Calculations on europium(II) iodide(1 0 0) surface (space group Pnma) (12.1 Å thick) with DFT-PBEsol yield a surface energy of 0.10 J/m2.

Calculations on CsCl-type iron monosilicide(1 1 0) surface (5.8 Å thick) with DFT (LDA) yield a DOS near E_F (about ±0.2 eV) of 0.999 states/eV per atom.

With r2SCAN+SOC, we obtain for substitutional Pb on the Ga site (Pb_Ga) in GaAuNi2 (space group P4/mmm) (1-in-8 replacement) (remark: doubtful: it includes the strain energy of another functional's geometry) a substitutional energy of 1.73 eV.

With DFT-r2SCAN, we obtain for Cd2K2STeSe (space group Cm) an elastic-constant Debye temperature T_D of 157.0 K.

Calculations on the (110) surface of Zr2AuAg (space group P4mm) (9.8 Å film) with DFT-HSE06 yield a theoretical band gap E_g of 0.00 eV.

Calculations on Cu3AsS4 (space group I-42m) with WC yield a DOS near E_F (about ±0.4 eV) of 0.214 states/eV per atom.

Calculations on Ga2RhMg3(0 0 1) surface (space group Immm) (7.7 Å thick) with DFT-r2SCAN yield a WF of 3.64 eV.

With DFT-HSE06, we obtain for ditantalum silicide (space group I4/mcm) a DOS near E_F (about ±0.4 eV) of 0.426 states/eV per atom.

With DFT-r2SCAN, we obtain for the (001) surface of TiVGe (space group Pnma) (8.0 Å film) an average nearest-neighbor distance of 2.531 Å, a film thickness (nucleus to nucleus) of 6.402 Å and a shortest interatomic contact of 2.492 Å.

With DFT-PBEsol, we obtain for ZnAgSr2 (space group P4/mmm) a cell volume per atom of 28.1 Å^3/atom.

Calculations on Al2FeCrMg2O8 (space group Imm2) with rigid-ion Morse (force field) (remark: not the ground state) yield a G_H of 64.39 GPa, an E_Hill of 174.9 GPa, a Γ-point frequency of the computational cell's topmost phonon branch of 886.2 1/cm, an E_mix (ref. MgFeAlO4 and MgCrAlO4, both Imma) of 0.630 meV atom⁻¹, a ν (Hill average) of 0.358 and a longitudinal sound velocity v_l (polycrystalline) of 8.386 km/s.

Calculations on rhombohedral lithium niobate (space group R3c) with r2SCAN0 yield a theoretical widest gap in the density of states around E_F of 6.259 eV and a theoretical HOMO-LUMO energy gap ΔE_HL of 6.259 eV. Measurements on it find a band gap of 4.0 eV (approximate value).

With DFT-HSE06, we obtain for substitutional Ga on the Ge site (Ga_Ge) (next to 2 Ge, 4 Hf and 3 Zr) in ordered Hf0.5Zr0.5Ge (space group Pmc21) (1-in-16 replacement) (remark: doubtful: it includes the strain energy of another functional's geometry) a substitutional energy of 0.04 eV.

Calculations on Li substituting for Zn (site 1 of 3) in MgLa2Zn4Si3 (space group C222) (1 in 12) with r2SCAN+SOC yield a DOS near E_F (about ±0.4 eV) of 0.255 states/eV per atom.

Calculations on Sc substituting for Zr in PbZrO3 (space group Imma) (1 in 6) with vdW-DF-C09 (remark: doubtful: it includes the strain energy of another functional's geometry) yield a substitutional energy of 1.87 eV.

Calculations on a neutral Zr vacancy (site 2 of 4) in Zr2B (space group R3m) (24-atom cell) with r2SCAN-L yield a DOS near E_F (about ±0.4 eV) of 0.835 states/eV per atom.

Calculations on MgCa4S5 (space group Immm) with DFT-r2SCAN yield a bulk modulus of 64 GPa.

Calculations on LaSeO (space group Cmce) with DFT-PBEsol yield an E_form of -2.66 eV atom⁻¹.

Calculations on the (110) surface of IrIn2 (space group Fm-3m) (4.5 Å film) with v2-sregTM yield a DOS near E_F (about ±0.2 eV) of 0.609 states/eV per atom.

With rev-vdW-DF2, we obtain for In5Te2SeS2 (space group R-3m) (remark: doubtful) a DOS near E_F (about ±0.2 eV) of 0.381 states/eV per atom.

With DFT-r2SCAN, we obtain for Zr2Hf2P3O (space group Cmmm) a cell volume per atom of 16.6 Å^3/atom.

Calculations on a neutral S vacancy defect (Vac_S) (1-fold site) in aluminum thiophosphate (space group C2/m) (48-atom supercell, elemental reference states) with r2SCAN+rVV10 yield a defect formation energy of 2.18 eV.

Calculations on SnInBr3(11-20) surface (space group R3c) (15.9 Å thick) with DFT-PBEsol yield a surface energy of 0.11 J/m2.

With DFT (LDA), we obtain for a neutral Cu vacancy defect (Vac_Cu) in Ni3Cu2Ge2 (space group R-3m) (supercell of 28 atoms) a DOS near E_F (about ±0.4 eV) of 0.518 states/eV per atom.